Calculations on the initial uptake of Mo(CO)6 after the inhibitor pyridine (100 Pa; a full layer wherever it stays) on bare Mo(110) versus amorphous SiO2 with 4.1 OH per nm² (precursor at 10 Pa) with transition-state theory on rev-vdW-DF2//r2SCAN+rVV10 (no better than guessing on published processes) (remark: this method missed its lab check on sticking probabilities; first steps on ideal surfaces, not a film's selectivity; one patch of a glass that a learned potential made; the slab has a lower form; this approach missed its lab check on selectivity; uptake on Mo(110) is rough) yield a log10 of the uptake rate ratio of Mo(110) to SiO2 at 150 °C of -31.9, a log10 of the uptake rate ratio of Mo(110) to SiO2 at 250 °C of -26.4 and a log10 of the uptake rate ratio of Mo(110) to SiO2 at 350 °C of -22.6.